Simulation summary

Q: What does DFT-HSE06 give for interstitial O in amorphous In-Ga oxide (In:Ga = 2:1) (at a site where it rests at charge 0 as a peroxide ion, with O bonded to In at 2.26 Å, In at 2.35 Å, and O bonded to Ga at 1.93 Å, In at 2.21 Å, In at 2.40 Å, Fermi level at the conduction band minimum, against ½O2) (remark: a learned potential made the glass; not checked against measurements, and a related check on crystals missed; one site in one model; includes a lasting rearrangement of the glass)?
A: The charged-state formation energy (q = -2) is -1.13 eV.

Q: What does PBEsol ΔSCF on r2SCAN+rVV10 geometries give for a Ru atom (in C14H17Ru; bonded to 10 C) of the adsorbed product of the step Ru(EtCp)2 → C14H17Ru* + H* (Ru(EtCp)2 dissociates at a C-H bond of an ethyl's CH3) on p(2×2)-O/Ir(111) (0.25 ML, fcc hollow) (coverage 0.98 per nm²) (remark: not checked against measurements; the product may have lower forms; less sure for a transition metal in a compound)?
A: The core-level Ru 3d5/2 binding-energy shift (relative to Ru bonded to 10 C in gaseous Ru(EtCp)2, after adding the adsorbate-free surface's work function) is 0.14 eV.